Computed values

At the GGA-PBEsol level, the (101) surface of Ag2HgI4 in I-42m (11.3 Å film) shows a surface energy of 0.11 J/m2. According to GGA-PBEsol, a neutral interstitial oxygen atom (O_i) in SnGaNi in F-43m (24-atom cell, from the pure elements) has a defect formation energy of 1.09 eV. According to HSE, Ti substituting for Ca in Ca3Bi2Sb in P63/mcm (8.33% Ti) has a theoretical gap between filled and empty levels of 0.000 eV. According to r2SCAN+rVV10, a molybdenum substitutional on gallium (Mo_Ga) (site 1 of 2) in beta-digallium triselenide in Cc (1 in 12) (remark: doubtful: it includes the strain energy of another functional's geometry) has a substitution energy of 2.50 eV.